Simulation summary

| formula | space group | case | theory | density of states within about 0.2 eV of the Fermi level [states/eV per atom] | energy relative to the unstrained cell [meV/atom] | uniaxial stress, positive in tension [GPa] |
|---|---|---|---|---|---|---|
| Hf4IrAu | P4/mmm | uniaxially strained by +2% along [001] | HSE | 0.342 | 2.219 | 2.299 |